Crystal, Space group, Functional, Result, experiment
C16H32CoN2O16P4, P-1, r²SCAN+rVV10, formation enthalpy -0.81 eV/atom, -
CaCu5-type GdCo5, -, DFT (r2SCAN), crystal density 9.02 g cm⁻³, "density = 8.828 g/cm³ (CaCu5 type, X-ray density)"